Simulation summary

According to DFT-PBEsol, tetragonal VMo4GeSi2 in I4/mcm has a calculated band gap of 0.00 eV.

At the hybrid DFT (HSE06) level, tetragonal BaNi2SnSb (100) in P4/nmm (4.5 Å film) shows a calculated band gap of 0.00 eV.

At the DFT-PBEsol level, the (001) surface of Fe2PdNi6 in C2/m (14.3 Å film) shows a calculated band gap of 0.00 eV.

According to DFT (r2SCAN), orthorhombic Sr8S2Te5Se in Immm has a calculated band gap of 2.20 eV.

At the hybrid DFT (HSE06) level, monoclinic sodium nickel dioxide in P2_1/c shows a calculated band gap of 2.06 eV.

According to hybrid DFT (HSE06), orthorhombic FePtCu in Imm2 has a calculated band gap of 0.00 eV.

According to HSE03, hexagonal Ti2SnN (11-20) in P6_3/mmc (4.7 Å film) has a calculated band gap of 0.00 eV.

According to hybrid DFT (HSE06), orthorhombic In2SnO5 in Cmcm has a calculated band gap of 2.98 eV.

According to hybrid DFT (HSE06), tetragonal Sc3Se in I-4 has a calculated band gap of 0.00 eV.

According to hybrid DFT (HSE06), the (010) surface of Nb11Mo in Cmmm (6.9 Å film) has a calculated band gap of 0.00 eV.

According to rev-vdW-DF2, the (100) surface of YPd2Ge2 in I4/mmm (8.4 Å film) has a calculated band gap of 0.00 eV.

At the r2SCAN+SOC level, orthorhombic TaWMo2 (010) in Immm (9.0 Å film) shows a calculated band gap of 0.00 eV.

According to r2SCAN+D3(BJ), cubic Fr3IrF6 (110) in Fm-3m (6.8 Å film) (remark: doubtful: the cells may differ in a second way, such as a distortion that only some of them made, so their differences needn't come from the stated change) has a calculated band gap of 2.20 eV.

At the HISS level, orthorhombic Al5As3Sb2 (010) in Imm2 (10.4 Å film) shows a calculated band gap of 1.38 eV.

According to HSEsol, tetragonal VSn2 (101) in I4/mcm (10.3 Å film) has a calculated band gap of 0.00 eV.

According to DFT-PBEsol, a (110)-oriented film of Zr3Te (about 10 Å thick, with Se for the outermost Te) has a calculated band gap of 0.00 eV.

At the DFT (LDA) level, cubic BaMg3 (110) in Fm-3m (16.5 Å film) shows a calculated band gap of 0.00 eV.

According to sX-LDA, the (001) surface of KICl2 in C2/c (17.3 Å film) has a calculated band gap of 3.03 eV.

According to hybrid DFT (HSE06), the (010) surface of Cr3C in Pnma (16.5 Å film) has a calculated band gap of 0.00 eV.

At the DFT (r2SCAN) level, tetragonal K2CdGeSe4 (100) in I-42m (4.0 Å film) shows a calculated band gap of 2.49 eV.

At the vdW-DF2 level, Li4Ba4Bi3Sb in I4mm shows a calculated band gap of 0.45 eV.

According to DFT-PBEsol, hexagonal Fe3In (10-10) in P6_3/mmc (9.3 Å film) has a calculated band gap of 0.00 eV.

According to PBEsol+DMFT, rhombohedral Ba3Ru2O8 in R-3m has a calculated band gap of 0.00 eV.

At the AM05 level, the (10-11) surface of Fe2Sb3 in R-3c (5.2 Å film) shows a calculated band gap of 0.00 eV.

At the hybrid DFT (HSE06) level, rhombohedral Pb3CdSnS5 (11-20) in R3m (8.2 Å film) shows a calculated band gap of 2.06 eV.

According to HISS, tetragonal TaTiWMo5 in P4_2/mmc has a calculated band gap of 0.00 eV.

According to hybrid DFT (HSE06), the (11-20) surface of Zn3S2Te in P3m1 (7.9 Å film) has a calculated band gap of 2.79 eV.

According to hybrid DFT (HSE06), monoclinic CoCu7 in P2_1/m has a calculated band gap of 0.00 eV.

According to r2SCAN+D3(BJ), AsP5 in Cm has a calculated band gap of 0.38 eV.

At the PBEsol+D3 level, monoclinic rubidium trichlorostannate (100) in P2_1/m (5.5 Å film) shows a calculated band gap of 3.64 eV.

At the HSE06+D3 level, a two-dimensional (2D) nanosheet of orthorhombic InGaSe2 in Imm2 (2 layers) shows a calculated band gap of 2.04 eV.

According to HISS, trigonal Cs2SrMnBr6 in P-3m1 has a calculated band gap of 5.07 eV.